We ran r²SCAN+rVV10 on RbCuSe [Cmcm] and found that its calculated density is 4.28 g cm⁻³, its formation energy with respect to competing phases is 51 meV atom⁻¹ and its cohesive energy is 3.30 eV atom⁻¹. We ran DFT (r2SCAN) on ZrBa₂S₄ [I4/mmm] and found that its calculated density is 4.18 g cm⁻³, its formation energy with respect to competing phases is -3 meV atom⁻¹ and its cohesive energy is 5.31 eV atom⁻¹. We ran DFT (r2SCAN) on In₃Sr [P6₃/mmc] and found that its calculated density is 6.20 g cm⁻³, its formation energy with respect to competing phases is 57 meV atom⁻¹, its cohesive energy is 2.68 eV atom⁻¹ and its D(E_F) is 0.57 per eV per atom. When Zn₂BaP₂ [P3̄m1] is calculated with DFT (r2SCAN), the calculated density is 4.96 g cm⁻³, the formation energy with respect to competing phases is 43 meV atom⁻¹ and the cohesive energy is 3.15 eV atom⁻¹. We ran r²SCAN+rVV10 on Na₂SiO₃ [Cmc2₁] and found that its calculated density is 2.68 g cm⁻³, its formation energy with respect to competing phases is -52 meV atom⁻¹ and its cohesive energy is 5.19 eV atom⁻¹. In experiments on it, the density is 2.61 g/cm³ (orthorhombic, 293 K). We ran DFT (r2SCAN) on InHgNb₃Ti₃ [P4mm] and found that its calculated density is 8.37 g cm⁻³, its formation energy with respect to competing phases is 8 meV atom⁻¹ and its D(E_F) is 0.81 per eV per atom. When BiK₂Rb [P6₃/mmc] is calculated with r²SCAN+rVV10, the calculated density is 3.32 g cm⁻³, the formation energy with respect to competing phases is 45 meV atom⁻¹ and the cohesive energy is 1.78 eV atom⁻¹. We ran DFT-PBEsol on Sc₂H₃ [Pn3̄m] and found that its calculated density is 2.95 g cm⁻³ and its D(E_F) is 0.43 per eV per atom.